DFT results

Compound	System	Method	Remark	Result
OH/H-terminated Si(100)-(2×1), one OH and one H per dimer, with the OH groups all on one side of the row	etch step (*Si)2(*SiH)Si(OH) + HF(g) + HF(g) → (*Si)(*SiH)SiF(OH) + *SiH + HF(g) (HF breaking the Si-Si back bond, with a second HF as the proton's relay), lateral cell area of 1.18 nm²	RPBE//r2SCAN+rVV10	not checked against measurements	E_coads of both molecules before reaction (negative if bound) -0.76 eV; reaction energy ΔE = E(separated products) − E(separated reactants) -0.38 eV; reaction energy from the separated reactants to the adsorbed products, before desorption -0.36 eV; reaction energy of the product desorption step -0.01 eV
a-SiO2 surface with OH coverage of 4.1 nm⁻²	etch step (*O)Si(OH)3 + H2O(g) + H2O(g) → *OH + H2O(g) + Si(OH)4(g) (H2O breaking the last Si-O back bond, with a second H2O as the proton's relay; once the site has reacted with 2 H2O), at the silicon atom originally bound to oxygen at 1.61, 1.61, 1.63 and 1.65 Å, with the 1.63 Å bond being cleaved, 1.45 nm² slab model	RPBE//r2SCAN+rVV10	not checked against measurements; one patch of a glass that a learned potential made; one site of one small amorphous model; the surface is metastable, as it has a lower form	E_coads (both molecules before reaction, negative when bound) -0.39 eV; reaction energy ΔEr (free reactants → free products) -0.09 eV; reaction energy from separated reactants to adsorbed products -0.29 eV; energy required to desorb both gaseous products 0.20 eV